Crystal; Space group; Case; Functional; Formation enthalpy [eV]
CsRbCdHgSb2; No. 156; neutral interstitial H, 24-atom cell, from the pure elements; PBEsol; 0.80